DFT results

compound & symmetry & system & theory & remark & result \\
\hline
Ag2AlF5 & Immm & (010) surface, 14.0 Å film & DFT (PBEsol) & - & surface energy 0.6 J/m² \\
Rb2MnSe2 & Ibam & Na substituting for Rb, 1 in 12 & DD-r2SCANH & not the ground state & computed widest gap near the Fermi level 3.258 eV; computed gap between filled and empty levels 3.258 eV; net spin moment of the cell 30 μB; largest spin moment on one atom 4.521 μB \\